Simulation summary

With LDA, we obtain for B1 In1 Ti3 (#221) (remark: without LO-TO splitting) a top zone-centre optical mode of 699 cm⁻¹.
With vdW-DF2, we obtain for AuCd-type MoIr (+1% biaxial strain in the (001) plane) (remark: without LO-TO splitting) a top zone-centre optical mode of 193 cm⁻¹.
Calculations on Au3 Br3 Cs3 K1 Rb2 (#8) with r²SCAN (remark: without LO-TO splitting) yield a top zone-centre optical mode of 102 cm⁻¹.
Calculations on NbMn4Pb (F-43m) with r²SCAN (remark: without LO-TO splitting) yield a top zone-centre optical mode of 369 cm⁻¹.
With r²SCAN, we obtain for Ba3In2O6 (I4/mmm) (+2% biaxial strain in the (110) plane) (remark: without LO-TO splitting) a top zone-centre optical mode of 539 cm⁻¹.
With PET-OMat-S (machine-learned potential), we obtain for MgCuAl (P-62m) (remark: without LO-TO splitting) a top zone-centre optical mode of 330 cm⁻¹.
Calculations on orthorhombic beryllium silicon nitride (#33) (at 10 GPa) with PBEsol (remark: without LO-TO splitting) yield a top zone-centre optical mode of 963 cm⁻¹.
With PBEsol, we obtain for P1 V1 Zr1 (#189) (remark: without LO-TO splitting) a top zone-centre optical mode of 415 cm⁻¹.
With HSE06, we obtain for NiAs-type scandium monotelluride (+2% uniaxial strain along [1-100]) (remark: without LO-TO splitting) a top zone-centre optical mode of 209 cm⁻¹.
Calculations on SnZr2S2Se4 (C2) with HSE06+D3(BJ) (remark: without LO-TO splitting) yield a top zone-centre optical mode of 318 cm⁻¹.
With MACE-MPA-0 (machine-learned potential), we obtain for Cu2CaSnSSe3 (Cm) (remark: without LO-TO splitting) a top zone-centre optical mode of 304 cm⁻¹.
With HSE06, we obtain for CsCl-type RhIn (-0.8% biaxial strain in the (110) plane) (remark: without LO-TO splitting) a top zone-centre optical mode of 187 cm⁻¹.
With r²SCAN, we obtain for B2 N1 P1 (#115) (+3% biaxial strain in the (110) plane) (remark: without LO-TO splitting) a top zone-centre optical mode of 944 cm⁻¹.
Calculations on Ga2 N1 Sc4 (#139) with PET-MAD-S 1.6 (machine-learned potential) (remark: without LO-TO splitting) yield a top zone-centre optical mode of 521 cm⁻¹.
Calculations on As6 Ga5 In1 (#156) with r²SCAN (remark: without LO-TO splitting) yield a top zone-centre optical mode of 278 cm⁻¹.
Calculations on MnNi3S4 (P-43m) (-2.25% biaxial strain in the (110) plane) with PET-OMat-S (machine-learned potential) (remark: without LO-TO splitting) yield a top zone-centre optical mode of 431 cm⁻¹.
With PET-OMAD-S (machine-learned potential), we obtain for Ge1 Li1 P1 (#160) (remark: without LO-TO splitting) a top zone-centre optical mode of 353 cm⁻¹.
Calculations on B27 titanium monosilicide with HSE06 (remark: without LO-TO splitting) yield a top zone-centre optical mode of 473 cm⁻¹.
With PBEsol, we obtain for C1 Si1 Sn2 (#187) (remark: without LO-TO splitting) a top zone-centre optical mode of 555 cm⁻¹.
Calculations on InGaS2 (P21/m) (+1.6% biaxial strain in the (010) plane) with HSE06 (remark: without LO-TO splitting) yield a top zone-centre optical mode of 426 cm⁻¹.
With PBEsol, we obtain for Ge1 Li2 O4 Rb2 (#12) (on the lattice of Rb2Li2PbO4) (remark: without LO-TO splitting) a top zone-centre optical mode of 658 cm⁻¹.
With r²SCAN, we obtain for Nb1 Ru1 Si1 (#187) (+3% biaxial strain in the (10-10) plane, other dimensions held) (remark: without LO-TO splitting) a top zone-centre optical mode of 340 cm⁻¹.
Calculations on L21 NbRu2Al (+1.5% uniaxial strain along [111]) with r²SCAN (remark: without LO-TO splitting) yield a top zone-centre optical mode of 309 cm⁻¹.
Calculations on Ba4 Cl3 H4 I1 (#107) with r²SCAN (remark: without LO-TO splitting) yield a top zone-centre optical mode of 883 cm⁻¹.
With PET-OMat-S (machine-learned potential), we obtain for C1 Hf2 N2 Zr1 (#44) (remark: without LO-TO splitting) a top zone-centre optical mode of 594 cm⁻¹.
With PBEsol, we obtain for Co2 Mn1 Pt1 (#123) (remark: without LO-TO splitting) a top zone-centre optical mode of 262 cm⁻¹.
With r²SCAN, we obtain for Sn2Ge5Pb (R3m) (remark: without LO-TO splitting) a top zone-centre optical mode of 265 cm⁻¹.
With HISS, we obtain for Al2 Ca1 La1 (#225) (remark: without LO-TO splitting) a top zone-centre optical mode of 228 cm⁻¹.
Calculations on Hf2 N2 Ta1 Ti1 (#38) with PET-MAD-S 1.6 (machine-learned potential) (remark: without LO-TO splitting) yield a top zone-centre optical mode of 589 cm⁻¹.
Calculations on Cu1 Ta2 W2 (#139) with HSE06 (remark: without LO-TO splitting) yield a top zone-centre optical mode of 205 cm⁻¹.
Calculations on LiTaIrAl (F-43m) (at 8 GPa) with PBEsol (remark: without LO-TO splitting) yield a top zone-centre optical mode of 479 cm⁻¹.
Calculations on ordered Hg0.5Zn0.5SnSb2 (#82) with r²SCAN (remark: without LO-TO splitting) yield a top zone-centre optical mode of 187 cm⁻¹.